Simulation summary

[BLYP] SrCu2Te2 (I4/mmm, tetragonal), +2.4% uniaxial strain along [100] (remark: without LO-TO splitting): highest Γ-point phonon frequency = 123 cm⁻¹
[LDA] VCo3S4 (P-43m, cubic): V/N = 15.6 Å³ per atom
[PBEsol] MoHgInF6 (P312, trigonal), on the lattice of MoZnInF6: minimum optical phonon frequency ω_min at the Γ point (imaginary modes negative) = -122.8 cm⁻¹
[GFN1-xTB (tight binding)] GaAl3P3Sb (Cm, monoclinic), at 2 GPa (remark: without LO-TO splitting): highest Γ-point phonon frequency = 425 cm⁻¹
[HSEsol] CoB2 (P63/mmc, hexagonal): V/N = 7.4 Å³ per atom
[r2SCAN] Mg2AgInSe4 (Cm): V/N = 27.1 Å³ per atom
[HSE06] ZnGaSn (Fmmm, orthorhombic) (remark: doubtful: it relaxed to a cell whose proportions differ from the given one's by over 8%): formation energy per atom = 0.13 eV/atom
[SevenNet-l3i5 (machine-learned potential)] Y2Cu2Sn2Se5S (P1, triclinic): formation energy per atom = -0.98 eV/atom